HfZr3NbN5 (I4mm, No. 107), (110)-oriented surface, 4.5 Å thick film / HSE / N(E) within ~0.2 eV of EF: 0.387 states/eV per atom
Ag2HgSnS3Te (Cm), neutral Sn vacancy, 32-atom cell, from the pure elements / OFR2 (remark: doubtful: it includes the strain energy of another functional's geometry) / ΔEf: 2.49 eV
cubic Laves phase NbCr2, sodium-for-niobium substitution, 1 of 8 replaced / HSE / substitutional energy: 3.94 eV
Fe4PdNi5 (Pmmm, No. 47), (110)-oriented surface, 4.1 Å thick film / GGA-PBEsol / N(E) within ~0.2 eV of EF: 1.121 states/eV per atom / spin polarization P close to the Fermi level: -67.09 % / max. atomic spin moment ms: 2.945 μB
IrRh4Al5 (P4/mmm, No. 123), neutral vacancy on the aluminum sublattice (site 3 of 3), 40-atom host supercell, chemical potentials taken from the elemental phases / GGA-PBEsol / ΔEf: 2.46 eV
ZnAlNO (Pca2_1, No. 29) / r²SCAN / strong-absorption edge at α = 10 × 10⁴ cm⁻¹: 4.269 eV / power reflection coefficient at 589 nm: 12.14 % / index of refraction at 589 nm: 2.070 / imaginary part of the refractive index at 589 nm: 0.000 / index of refraction at 193 nm: 2.331 / imaginary part of the refractive index at 193 nm: 0.445
Nb4W3Mo4 (C2/m, No. 12), (110)-oriented surface, 8.9 Å thick film / r2SCAN+SOC / N(E) within ~0.2 eV of EF: 0.725 states/eV per atom
TiRhCo2 (P4/mmm, No. 123), neutral titanium-on-rhodium antisite defect, cell size N_atoms = 32 / r²SCAN / N(E) within ~0.4 eV of EF: 1.089 states/eV per atom
Pt4Ni5 (I4/mmm), (100) surface, 7.8 Å film / HSE (remark: doubtful: the cells may be in different spin or electronic states, so their differences needn't come from the stated change) / N(E) within ~0.2 eV of EF: 0.280 states/eV per atom / spin polarization P close to the Fermi level: -18.31 % / max. atomic spin moment ms: 1.358 μB
Mg2Cd5S5Se2 (Cm, No. 8) / SCAN+rVV10 (remark: doubtful: it includes the strain energy of another functional's geometry) / heat of formation: -1.00 eV/atom
Pd15AuIn4 (P4/mmm, No. 123), neutral gold-on-palladium antisite defect (site 1 of 6), cell size N_atoms = 40 / r²SCAN / mean outward NN displacement Δr around the defect: 0.016 Å / maximum host-atom displacement: 0.025 Å
CuBr2 (C2/m, No. 12), two-dimensional crystal, layer count 2 / rev-vdW-DF2 / average nearest-neighbor distance: 2.418 Å / out-of-plane distance between the outermost atoms: 8.904 Å / avg. interlayer spacing: 5.936 Å
Ga3P2As (Cc, No. 9), neutral interstitial copper atom, 36-atom host supercell, chemical potentials taken from the elemental phases / mBEEF (remark: doubtful: it includes the strain energy of another functional's geometry) / ΔEf: 2.43 eV
Gd2V2O7 (P-1, No. 2), neutral vacancy on the gadolinium sublattice (site 2 of 2), cell size N_atoms = 44 / GGA-PBEsol (remark: not the ground state) / net spin magnetic moment per cell: 54 μB / max. atomic spin moment ms: 6.861 μB
Cd6S5Se (R3, No. 146) / PBEsol+D3(BJ) / computed largest gap near EF: 0.897 eV / computed energy gap between occupied and unoccupied states: 0.897 eV
MgMnBi2S4Br2 (C2/m, No. 12), (010)-oriented surface, 7.8 Å thick film / r²SCAN (remark: not the ground state) / E_surf: 0.41 J/m2